Calculated properties

| Formula | Symmetry | System | Theory | Remark | Result |
|---|---|---|---|---|---|
| bond breaking in a free CI molecule to give neutral C and I atoms | - | - | B2GP-PLYP-D3(BJ)//ωB97X-D3(BJ) | not checked against measurements | BDE at 0 K 2.59 eV |
| pair of neutral Sn and Sb atoms in vacuum | - | lowest electronic state found, relative to the separated-atom limit | scalar-relativistic LDA | not checked against measurements | interaction energy ΔE_int at 1.4 Å 48.44 eV; interaction energy ΔE_int at 1.5 Å 31.05 eV; interaction energy ΔE_int at 1.6 Å 19.45 eV; interaction energy ΔE_int at 1.8 Å 6.266 eV; interaction energy ΔE_int at 2 Å 0.211 eV; interaction energy ΔE_int at 2.2 Å -2.363 eV |
| baddeleyite-type hafnium oxide | - | complex of a fluorine dopant on an oxygen site and hydrogen at an interstitial site, charge -1, spin 1/2, on the O site with 3 Hf at a mean 2.08 Å, about C1 symmetry, nucleus: Hf with 6 O at 2.10 to 2.20 Å and 1 F at 2.19 Å, with the most spin | HSE06 | hardly checked against measurements for such a metal; this charge is never the stable one; the orbital term is left out, and may be large; the isotropic part lacks core polarization | A_iso(¹⁷⁷Hf) -8.48 MHz; axial hyperfine constant b of hafnium-177 with A∥ = a + 2b 6.82 MHz |
| TaC | Fm-3m | W migration by the vacancy mechanism, on Ta's site, paired with a vacancy of Ta | optB86b-vdW on r²SCAN geometries | the same calculation in r2SCAN missed its lab check | activation energy for diffusion with a frozen-in vacancy concentration 4.99 eV |